SrHg2 (space group P6/mmm), relaxed using the r2SCAN functional | PBEsol + Boltzmann transport with a constant relaxation time (remark: the same calculation in r2SCAN missed its lab check on Hall coefficients for a constant mean free path; the lattice has imaginary phonons at 295 K in one or more functionals; a component's sign depends on the scattering that is assumed) | ordinary weak-field Hall coefficient at 295 K (negative if electron-like) (field along a): 1.12 ×10⁻¹⁰ m³/C | ordinary weak-field Hall coefficient at 295 K (negative if electron-like) (field along c): 12.1 ×10⁻¹⁰ m³/C | ordinary weak-field Hall coefficient at 295 K (negative if electron-like) (averaged over directions): 4.79 ×10⁻¹⁰ m³/C
C36 NbZn2 (space group P63/mmc), r2SCAN structure | r2SCAN + SOC + Boltzmann transport with a constant mean free path (remark: the same calculation in r2SCAN missed its lab check; the mean Hall coefficient's sign depends on the scattering that is assumed) | ordinary weak-field Hall coefficient at 295 K (negative if electron-like) (field along a): 5.78 ×10⁻¹⁰ m³/C | ordinary weak-field Hall coefficient at 295 K (negative if electron-like) (field along c): -1.58 ×10⁻¹⁰ m³/C | ordinary weak-field Hall coefficient at 295 K (negative if electron-like) (averaged over directions): 3.33 ×10⁻¹⁰ m³/C
NiAs-type nickel monoantimonide | RPBE + Boltzmann transport with electron-phonon scattering (remark: the same calculation in r2SCAN missed its lab check on Hall coefficients for a constant mean free path) | ordinary weak-field Hall coefficient at 295 K (negative if electron-like) (field along a): -0.187 ×10⁻¹⁰ m³/C | ordinary weak-field Hall coefficient at 295 K (negative if electron-like) (field along c): -1.72 ×10⁻¹⁰ m³/C | ordinary weak-field Hall coefficient at 295 K (negative if electron-like) (averaged over directions): -0.699 ×10⁻¹⁰ m³/C | phonon-limited Hall mobility at 295 K (from the means over directions): 6.5 cm²/(V s)
Mo3Pt2N (space group P4132), r2SCAN structure | LAK + Boltzmann transport with a constant mean free path (remark: the same calculation in r2SCAN missed its lab check) | ordinary weak-field Hall coefficient at 295 K (negative if electron-like): 1.32 ×10⁻¹⁰ m³/C
YNiGe3 (space group Cmmm), r²SCAN meta-GGA geometry, axes labelled b, c, a from longest to shortest | PBEsol + Boltzmann transport with a constant mean free path (remark: the same calculation in r2SCAN missed its lab check; a component's sign depends on the scattering that is assumed; so anisotropic that a polycrystal's value can lie far from the mean) | ordinary weak-field Hall coefficient at 295 K (negative if electron-like) (field along a): -0.230 ×10⁻¹⁰ m³/C | ordinary weak-field Hall coefficient at 295 K (negative if electron-like) (field along b): 4.47 ×10⁻¹⁰ m³/C | ordinary weak-field Hall coefficient at 295 K (negative if electron-like) (field along c): -3.43 ×10⁻¹⁰ m³/C | ordinary weak-field Hall coefficient at 295 K (negative if electron-like) (averaged over directions): 0.270 ×10⁻¹⁰ m³/C
RhGa3 (space group Cmcm), r²SCAN meta-GGA geometry, axes labelled b, c, a from longest to shortest | LAK + Boltzmann transport with a constant relaxation time (remark: the same calculation in r2SCAN missed its lab check on Hall coefficients for a constant mean free path) | ordinary weak-field Hall coefficient at 295 K (negative if electron-like) (field along a): 4.59 ×10⁻¹⁰ m³/C | ordinary weak-field Hall coefficient at 295 K (negative if electron-like) (field along b): 2.85 ×10⁻¹⁰ m³/C | ordinary weak-field Hall coefficient at 295 K (negative if electron-like) (field along c): 1.60 ×10⁻¹⁰ m³/C | ordinary weak-field Hall coefficient at 295 K (negative if electron-like) (averaged over directions): 3.01 ×10⁻¹⁰ m³/C
CaPdCd2 (space group Pnma), geometry optimized at the r²SCAN level, axis convention c < a < b | PBEsol + Boltzmann transport with a constant mean free path (remark: the same calculation in r2SCAN missed its lab check; the mean Hall coefficient's sign depends on the scattering that is assumed) | ordinary weak-field Hall coefficient at 295 K (negative if electron-like) (field along a): -0.068 ×10⁻¹⁰ m³/C | ordinary weak-field Hall coefficient at 295 K (negative if electron-like) (field along b): -1.03 ×10⁻¹⁰ m³/C | ordinary weak-field Hall coefficient at 295 K (negative if electron-like) (field along c): 3.91 ×10⁻¹⁰ m³/C | ordinary weak-field Hall coefficient at 295 K (negative if electron-like) (averaged over directions): 0.937 ×10⁻¹⁰ m³/C
9R Li (space group R-3m) | PBEsol + Boltzmann transport with electron-phonon scattering (remark: the same calculation in r2SCAN missed its lab check on Hall coefficients for a constant mean free path) | ordinary weak-field Hall coefficient at 295 K (negative if electron-like) (field along a): -1.29 ×10⁻¹⁰ m³/C | ordinary weak-field Hall coefficient at 295 K (negative if electron-like) (field along c): -1.09 ×10⁻¹⁰ m³/C | ordinary weak-field Hall coefficient at 295 K (negative if electron-like) (averaged over directions): -1.22 ×10⁻¹⁰ m³/C | phonon-limited Hall mobility at 295 K (from the means over directions): 12 cm²/(V s)